transition state for the gas-phase ligand-exchange reaction GeH₄ + Al(C₂H₅)₃ → GeH₃CH₂CH₃ + AlH(C₂H₅)₂, on the singlet potential energy surface / ωB97X-D3(BJ) / incipient Al–H bond distance: 1.66 Å / BO_Mayer(Al–H) of the forming bond: 0.53
the reactant complex of the gas-phase protolysis AlH(CH3)2 + CH3CH2OH → Al(CH3CH2O)(CH3)2 + H2, singlet / ωB97X-D3(BJ) / distance between the Al and H atoms whose bond is broken in the reaction: 1.61 Å / Mayer bond order of the Al–H bond broken in the reaction: 0.94 / distance between the H and O atoms whose bond is broken in the reaction: 0.97 Å / Mayer bond order of the H–O bond broken in the reaction: 0.94 / distance between the Al and O atoms that become bonded in the reaction: 2.00 Å / Mayer bond order (MBO) of the Al–O bond created during the reaction: 0.42
the product complex of the gas-phase ligand exchange GeH4 + Al(CH3)2Cl → GeH3Cl + AlH(CH3)2, singlet / ωB97X-D3(BJ) / distance between the Al and H atoms that become bonded in the reaction: 1.61 Å / Mayer bond order (MBO) of the Al–H bond created during the reaction: 0.89